DFT results

1. near-interfacial V_O in an amorphous ZrO2/Al2O3 bilayer, both layers amorphous, site in the amorphous ZrO2 film, 1.8 Å off interface 1, CN = 4 (Zr): HSE06 hybrid DFT (remark: one site in one model; shallow levels aren't counted; a lower structure may be missing) stable charge with the Fermi level at the VBM of amorphous ZrO2 2 e, stable charge with the Fermi level at the CBM of amorphous ZrO2 0.00 e
2. H interstitial near the amorphous ZrO2/amorphous SiO2 interface, 1.3 Å from interface 1 in a-SiO2, bonded to 1 O for q = +1 and to 1 Si for q = -1: r2SCAN meta-GGA (remark: one site in one model; shallow levels aren't counted; its depth differs with its charge) stable charge with the Fermi level at the VBM of amorphous ZrO2 1 e, stable charge with the Fermi level at the CBM of amorphous ZrO2 -1 e